Simulation summary

1. HgGa₂SnAs₄ [I4̄]: r²SCAN+rVV10 E_form -0.2 eV atom⁻¹
2. ZrTi₂Ni₃As [Pmm2]: DFT-r2SCAN E_form -0.7 eV atom⁻¹
3. LiBe₃AlC₂H₂ [P6₃mc]: DFT-r2SCAN E_form -0.2 eV atom⁻¹
4. osmium monoboride [I4₁md]: DFT-r2SCAN E_form -0.2 eV atom⁻¹
5. SnTa2O6 [C2/c]: DFT-r2SCAN E_form -2.7 eV atom⁻¹
6. Ba₂AgC [Cmce]: DFT-r2SCAN E_form -0.2 eV atom⁻¹
7. Al(AsF₆)F₂ [C2/m]: DFT-r2SCAN E_form -2.8 eV atom⁻¹
8. Pt₃C [C2/m]: DFT-r2SCAN E_form 0.1 eV atom⁻¹
9. BaMg2Sc2N4 [C2/m]: DFT-r2SCAN E_form -1.4 eV atom⁻¹
10. HfCu₂ [Imma], spin-unpolarized: DFT-r2SCAN E_form -0.1 eV atom⁻¹
11. Pd5Te4 [P2/c]: r²SCAN+rVV10 E_form -0.2 eV atom⁻¹
12. YScMnNiIr [P2₁/c], spin-unpolarized: DFT-r2SCAN E_form -0.3 eV atom⁻¹